{"formula": "Ir2Rh2Ni", "sg": "Immm", "xc": "r2SCAN", "electrons per atom (filled shells, Ni 3d)": 8.8, "band centre from the Fermi level (filled shells, Ni 3d) [eV]": -2.03, "electrons per atom (filled shells, Rh 4d)": 8.2, "band centre from the Fermi level (filled shells, Rh 4d) [eV]": -3.31, "electrons per atom (filled shells, Ir 5d)": 7.8, "band centre from the Fermi level (filled shells, Ir 5d) [eV]": -3.77}